First-principles data

1. tetragonal CaPd2Si2 (space group I4/mmm): DFT (PBEsol) mean atomic volume 17.1 A^3/atom
2. AlB2-type yttrium diboride: DFT (PBEsol) DOS within ~0.2 eV of EF 0.330 states/eV per atom, average electron speed at the Fermi level 6.010 10⁵ m/s, Hill-averaged Young's modulus 368.1 GPa, elastic tensor component C11 381.6 GPa, elastic tensor component C12 47.52 GPa, elastic tensor component C13 87.26 GPa